| compound | symmetry | case | method | remark | result |
|---|---|---|---|---|---|
| Nb<sub>6</sub>Pt<sub>3</sub>CuNi<sub>2</sub> | C2/m, #12 | at 10 GPa | LDA | - | density of states within about 0.4 eV of the Fermi energy 0.663 states/eV per atom |
| Hf2Ti3MoN6 | P-3m1 | - | HSE | - | density of states within about 0.4 eV of the Fermi energy 0.374 states/eV per atom |
| HfFe<sub>2</sub>Pd<sub>9</sub> | P-3m1, #164 | - | vdW-DF-cx | not the ground state | density of states within about 0.4 eV of the Fermi energy 0.866 states/eV per atom; spin polarisation near the Fermi level -40.12 %; largest atomic spin magnetic moment 3.332 μ_B |
| Ni2Pt | P-3m1 | - | HSE | - | density of states within about 0.4 eV of the Fermi energy 0.476 states/eV per atom; spin polarisation near the Fermi level -44.45 %; largest atomic spin magnetic moment 1.202 μ_B |
| La<sub>2</sub>NiPtSi<sub>2</sub> | Pc, #7 | - | r²SCAN | - | density of states within about 0.4 eV of the Fermi energy 0.665 states/eV per atom; highest zone-center phonon frequency of the computed cell 320.5 cm^-1; LaNiSi–LaPtSi mixing energy (I41md endmembers as reference) -0.071 meV atom⁻¹ |
| Ti3Zn2CuGa6 | C2/m | - | GGA-PBEsol | - | density of states within about 0.4 eV of the Fermi energy 0.325 states/eV per atom; Voigt–Reuss–Hill shear modulus 79.46 GPa; aggregate Young's modulus Y (VRH) 196.0 GPa; highest zone-center phonon frequency of the computed cell 294.8 cm^-1; TiZnGa<sub>2</sub>–TiCuGa<sub>2</sub> mixing energy (P4/mmm endmembers as reference) -9.288 meV atom⁻¹; polycrystalline Poisson's ratio ν (Hill average) 0.234 |
| BaTaO<sub>3</sub> | Pm-3m, #221 | - | HSEsol | - | density of states within about 0.4 eV of the Fermi energy 0.193 states/eV per atom |
| Mg<sub>2</sub>ScAg<sub>3</sub> | P4/mmm, #123 | - | GAM | - | density of states within about 0.4 eV of the Fermi energy 0.627 states/eV per atom |
| La<sub>2</sub>Ni<sub>4</sub>AsPN<sub>2</sub> | Amm2, #38 | - | LDA | - | density of states within about 0.4 eV of the Fermi energy 0.671 states/eV per atom |
| Cd<sub>3</sub>HgBi<sub>4</sub>As<sub>4</sub> | P3m1, #156 | - | HSE | - | density of states within about 0.4 eV of the Fermi energy 0.312 states/eV per atom; HgBiAs–CdBiAs mixing energy (P3m1 endmembers as reference) 4.191 meV atom⁻¹ |
| W<sub>2</sub>Ni | I4/mcm, #140 | - | HISS | - | density of states within about 0.4 eV of the Fermi energy 0.612 states/eV per atom |
| PtSi<sub>2</sub> | Cmce, #64 | - | r²SCAN | - | density of states within about 0.4 eV of the Fermi energy 0.272 states/eV per atom |
| Mo<sub>2</sub>WRuCN | C2, #5 | - | GGA-PBEsol | - | density of states within about 0.4 eV of the Fermi energy 0.643 states/eV per atom; highest zone-center phonon frequency of the computed cell 782.9 cm^-1; Mo<sub>3</sub>RuCN–W<sub>3</sub>RuCN mixing energy (Imm2 endmembers as reference) 9.011 meV atom⁻¹ |
| PdZnAs | F-43m | - | mBEEF | - | density of states within about 0.4 eV of the Fermi energy 0.325 states/eV per atom |
| Cu<sub>3</sub>CdZn<sub>2</sub>Te<sub>6</sub> | P3m1, #156 | - | r²SCAN | - | density of states within about 0.4 eV of the Fermi energy 0.495 states/eV per atom |
| Ni2AuSn | I4/mmm | - | SCAN | - | density of states within about 0.4 eV of the Fermi energy 0.546 states/eV per atom |